Calculations on a 6-atom Au cluster on bare β-Mo2N(001) (lowest flat-lying form) with GGA-PBEsol (remark: the flat form isn't level) yield a r_min(Au-Au) within the cluster of 2.62 Å, a shortest adsorbate–Mo(surface) distance of 2.72 Å, a Bader net charge on the supported cluster (positive = electron-deficient) of -2.38 e, a net spin magnetisation of the cluster by Hirshfeld partitioning of 0.0 Bohr magnetons and an adhesion energy relative to the free cluster frozen in its supported geometry (positive = bound) of 13.89 eV. Calculations on H loss from cyclo[C(CHCH₃)CHCHCHCH]* to the surface, giving cyclo[C(CHCH₂)CHCHCHCH]* + H*, on Ir(211) with optB88-vdW//rev-vdW-DF2 (remark: the same calculation in rev-vdW-DF2 missed its lab check) yield a reaction barrier measured from the adsorbed reactant of 0.52 eV and a transition-state energy referenced to the vapor-phase reactant of -3.28 eV. With r2SCAN+rVV10, we obtain for a SrMoO₃/t-PbZr₀.₅Ti₀.₅O₃ (P4mm)/SrMoO₃ (001) junction with MoO₂-terminated electrodes at zero bias (short circuit) (17 cation planes thick, ending in PbO, ordered alloy, cubic perovskite SrMoO3 strained to fit the film, abrupt single-domain model) (remark: not checked against measurements; carriers spilled into the film in r2SCAN+rVV10, so barriers and fields reflect a pinned band edge, not the interface) a mid-film out-of-plane polarization as a fraction of the bulk value of 91 %. Calculations on a peroxide defect formed by hole self-trapping (charge state +2) in amorphous In-Ga-Zn-O (In:Ga:Zn = 2:1:1) (within a few Å of an O site at EV, initially d(O–Ga) = 1.88 Å and d(O–Zn) = 1.88, 1.91 Å, EF = EC, vs. pristine film) with DD-PBE0 (remark: a learned potential made the glass; not checked against measurements, and a related check on crystals missed; one site in one model) yield an energy of formation for charge state +2 of 3.91 eV. With HSE06 ΔSCF on r2SCAN+rVV10 geometries, we obtain for a C atom (in C5H7O2; bonded to 3 H and C; one of 2 alike) of reacted acetylacetone (enol) (split into C5H7O2 (on Al) and H (on O)) on bare α-Al2O3(0001) (coverage 0.73 per nm²) (remark: not checked against measurements; other products may be lower) a ΔEB(C 1s) relative to C bound to 3 H and C (non-H neighbor at 1.50 Å) in the free Hacac molecule of -0.54 eV. With r2SCAN-D4/SMD//B3LYP-D4, we obtain for the aqueous cleavage of the Si-O bond of Si(OSiH3)2(SiH3)-OSiH3 (a cluster model of silicon's native oxide) by water (helped by H3PO4) (with 3 extra water molecules treated explicitly, 1 mol L⁻¹ etchant, direct pathway involving no adduct) (remark: this method missed its lab check; the change with temperature is unreliable) a log10 of the Eyring rate constant per bond (s⁻¹) at 80 °C and 1 M etchant of -2.5 and a log10 of the Eyring rate constant per bond (s⁻¹) at 160 °C and 1 M etchant of -1.8. Calculations on zirconium at the silicon position adjacent to the hydrogen interstitial in α-quartz silica (P3₂21) (charge -1, C1 symmetry, local vibrational mode: the 2nd highest of 4) with HSE06 at r2SCAN's lattice yield a harmonic mode frequency ω (72-site supercell, Brillouin zone sampled at one point) of 1420 cm-1. Calculations on a 4-layer stack of H-MoTe2 in AbA BcB AbA BcB stacking (planes listed from the bottom, A/B/C for anions, doped via symmetric top and back gates, Fermi-Dirac smearing of 300 K, atomic coordinates frozen) with rev-vdW-DF2 with spin-orbit coupling (remark: not checked against measurements) yield a fraction of the doped electrons in layer 1 from the bottom at n = 0.3×10¹³ cm⁻² of 0.17, a fraction of the doped electrons in layer 2 from the bottom at n = 0.3×10¹³ cm⁻² of 0.29, a fraction of the doped electrons in layer 3 from the bottom at n = 0.3×10¹³ cm⁻² of 0.40, a fraction of the doped electrons in layer 4 from the bottom at n = 0.3×10¹³ cm⁻² of 0.14, a fraction of the doped electrons in layer 1 from the bottom at n = 1×10¹³ cm⁻² of 0.19 and a fraction of the doped electrons in layer 2 from the bottom at n = 1×10¹³ cm⁻² of 0.28. Calculations on gaseous ReOCl (name: chlorooxorhenium) with B2GP-PLYP-D3(BJ)//ωB97X-D3(BJ) (remark: not checked against measurements) yield a vertical IP of 9.12 eV, an adiabatic ionization potential of 9.06 eV, an EA (adiabatic) of 2.14 eV and a negative-ion vertical detachment energy of 2.31 eV. With HSE, we obtain for arsenic at the nitrogen position adjacent to arsenic at the nitrogen position in wurtzite gallium nitride (ground-state structure at each charge state q) (remark: not checked against measurements) a formation energy change ΔE_form at the VBM for defect charge +1 and a -1.5% hydrostatic change in cell volume of 628 meV, a formation energy change ΔE_form at the VBM for defect charge +1 and a +1.5% hydrostatic change in cell volume of -612 meV, a strain-induced shift in formation energy under -2% in-plane biaxial strain on (001), q = +1, EF = E_VBM of 1148 meV, a strain-induced shift in formation energy under +2% in-plane biaxial strain on (001), q = +1, EF = E_VBM of -981 meV, a ΔE_form (-1% strain, uniaxial stress ∥ [100], q = +1, EF at VBM, most stable orientation) of 138 meV and a ΔE_form (+1% strain, uniaxial stress ∥ [100], q = +1, EF at VBM, most stable orientation) of -202 meV. With RPBE, we obtain for iridium at the copper position in θ-copper dialuminide (I4/mcm) (remark: not checked against measurements) a relaxation volume of 3.4 Å3, a slope of the defect formation energy versus biaxial strain in the (001) plane (tensile positive) of -25 meV/% and a slope of defect formation energy vs. axial tensile strain, uniaxial stress in the [100] direction of -8 meV/%. With HSE, we obtain for antisite silicon on the carbon sublattice adjacent to a missing carbon atom in 4H-silicon carbide (4H polytype, charge +1, spin 1/2, on the quasi-cubic site of C and the quasi-cubic site of C, about C1 symmetry, nucleus: C with 4 Si at 1.86 to 1.90 Å, 3.78 Å from the atom with the most spin) an A_iso(¹³C) of 20.4 MHz, a dipolar ¹³C hyperfine coupling constant T (A∥ = a_iso + 2T) of 5.11 MHz, a Voronoi spin population of the atom of 0.046 electrons, a spin-up minus spin-down s occupation in the atom's PAW sphere of 0.004 electrons and a p-orbital spin population in the atom's PAW sphere of 0.028 electrons. Calculations on the gas-phase ion-pair formation e⁻ + Te(OH)(OMe) → Te(OH)⁻ + OCH3⁺ (rearranged) + e⁻ with CCSD(T)//ωB97X-D3(BJ) (remark: not checked against measurements) yield a thermochemical threshold at 0 K of 7.78 eV. Calculations on the homogeneous gas reaction in which Ga(CH₃)₃ and Si₂H₆ swap ligands to yield GaH(CH₃)₂ and CH₃SiH₂SiH₃ with PW6B95-D3(BJ)//ωB97X-D3(BJ) (remark: not checked against measurements) yield an enthalpy of reaction at 298 K of -6.9 kJ mol⁻¹. With ωB97M-V//r2SCAN+rVV10 with a CCSD(T) cluster correction, we obtain for the etch step (*N)2(*NH)Si(NH2) + HF(g) → (*N)(*NH)SiF(NH2) + *NH (HF breaking the Si-N back bond (to *N), with a neighbouring group of the surface as the proton's relay) on β-Si₃N₄(0001) with a NH₂ coverage of 6.0 nm⁻² and a NH coverage of 6.0 nm⁻² (surface unit cell of 1.50 nm²) (remark: not checked against measurements) a pre-reaction adsorption energy, negative for a bound state of -0.58 eV. With detailed balance with unit sticking on rev-vdW-DF2, we obtain for CH₃NCH₂/ScSi(010) (Sc/Si-terminated, axis convention c < a < b) (remark: this method missed its lab check on binding energies; the program warned about an electronic state) a log10(k_des/s⁻¹) at 200 °C of -1.5, a log10(k_des/s⁻¹) at 300 °C of 1.6 and a log10(k_des/s⁻¹) at 400 °C of 3.8.